DFT results

compound	space group	case	theory	result
aluminum indium nitride (AlInN2)	P3m1	-	PBEsol	bulk modulus B 162 GPa
molybdenum ruthenium iridium oxide (MoRuIrO6)	P3m1	under biaxial strain of -3.6% in the (0001) plane	PBEsol	εzz (z normal to the (0001) plane) 9.842 %
zirconium vanadium antimonide (Zr2VSb)	P4/mmm	-	r2SCAN	mean density of states in a window of roughly ±0.2 eV centred on EF 0.690 states/eV per atom; avg. Fermi velocity vF 3.386 10⁵ m/s
orthorhombic nickel germanide	-	-	SOGGA11	calculated bandgap energy 0.0 eV